DFT results

B2 caesium auride, at 1 GPa by r²SCAN => average electron effective mass 0.25 m₀
YGaAl2N4 [Pmm2] by r²SCAN => average electron effective mass 0.34 m₀
InGa2N3 [P6_3mc], -1.5% biaxial strain parallel to (0001) by PBE => average electron effective mass 0.08 m₀
HgBe2S3 [P6_3mc] by r²SCAN => average electron effective mass 0.27 m₀
boron nitride [P6_3/mmc], +3.6% biaxial strain parallel to (0001) by non-SCC DFTB+LJ (tight binding) => average electron effective mass 0.69 m₀
HfZrSnS6 [P3m1], (0001)-plane biaxial strain: +2%, cell clamped out of plane by PBE+D3(BJ) => average electron effective mass 0.60 m₀
antifluorite Na2Se [Fm-3m], +1% biaxial strain in the (110) plane by PBEsol+SOC => average electron effective mass 0.23 m₀
BaSrZrTiO6 [Pmm2], -2.4% uniaxial strain along [001] by LAK => average electron effective mass 0.68 m₀
Y2ScInN4 [R3m] by r2SCAN+rVV10 => average electron effective mass 0.40 m₀
MnZnTe2 [P-4m2], +0.75% biaxial strain parallel to (001) by PBEsol => average electron effective mass 0.67 m₀
Ba2CaWO6 [Fm-3m], +1.6% biaxial strain in the (001) plane by PBEsol => average electron effective mass 0.83 m₀
ordered Sc0.625In0.375N [Pmm2], +2.4% [010] uniaxial strain, lateral dimensions fixed by PW91 => average electron effective mass 0.33 m₀
SnGeSiS6 [Cc], -1% biaxial strain parallel to (001) by PBE => average electron effective mass 0.56 m₀
ordered Hg0.125Mg0.875S0.75Se0.25 [Cm] by LDA => average electron effective mass 0.20 m₀
Zr3GeO8 [Pmmm], uniaxial strain ε = +1% along [010] by LAK => average electron effective mass 0.38 m₀
ordered K0.5Li0.5TaO3 [R3], at 3 GPa by PBE => average electron effective mass 1.09 m₀